Calculated properties

According to r²SCAN+rVV10, C15 MgCu<sub>2</sub>(110) deposited on columbite MgNb<sub>2</sub>O<sub>6</sub>(010) has a shortest interfacial contact distance of 1.89 Å and an interface dipole of -0.09 eV.
At the r²SCAN+rVV10 level, Pm-3m Ti3AlC(110) on P-3m1 SrMg2N2(10-11) shows a shortest interfacial contact distance of 1.90 Å and an interface dipole of 1.33 eV.
At the r²SCAN+rVV10 level, rhombohedral Bi(01-12) deposited on trigonal SiO<sub>2</sub>(01-11) shows a shortest interfacial contact distance of 2.15 Å and an interface dipole of -1.04 eV.
At the r²SCAN+rVV10 level, P63/mmc PtSb(10-10) on R3m Sb2TeSe2(0001) shows a shortest interfacial contact distance of 3.24 Å.
At the r²SCAN+rVV10 level, Pnma NiGe(001) on Fm-3m HoN(100) shows a shortest interfacial contact distance of 1.97 Å and an interface dipole of 1.88 eV.
At the r²SCAN+rVV10 level, tetragonal SrGa<sub>4</sub>(112) deposited on orthorhombic MgB<sub>4</sub>(101) shows a shortest interfacial contact distance of 2.16 Å and an interface dipole of 0.60 eV.
According to r²SCAN+rVV10, orthorhombic Pd<sub>3</sub>S(001) deposited on tetragonal Sr<sub>3</sub>Ti<sub>2</sub>O<sub>7</sub>(001) has a shortest interfacial contact distance of 2.12 Å and an interface dipole of 2.16 eV.
According to r²SCAN+rVV10, Cmc21 WP2(111) on P21/c Ba3As14(010) has a shortest interfacial contact distance of 2.29 Å and an interface dipole of 0.10 eV.
According to r²SCAN+rVV10, tetragonal Ti<sub>2</sub>N(210) deposited on hexagonal Si<sub>3</sub>N<sub>4</sub>(10-10) has a shortest interfacial contact distance of 1.98 Å and an interface dipole of -1.44 eV.
According to r²SCAN+rVV10, cubic LaMg<sub>2</sub>(111) deposited on rhombohedral MoS<sub>2</sub>(0001) has a shortest interfacial contact distance of 2.57 Å and an interface dipole of -1.64 eV.
According to r²SCAN+rVV10, tetragonal MoO<sub>2</sub>(001) deposited on cubic RuSi(100) has a shortest interfacial contact distance of 1.74 Å and an interface dipole of -0.44 eV.
According to r²SCAN+rVV10, cubic TaIr<sub>3</sub>(110) deposited on monoclinic ScAl<sub>3</sub>N<sub>4</sub>(010) [wurtzite (11-20)] has a shortest interfacial contact distance of 1.95 Å and an interface dipole of 1.09 eV.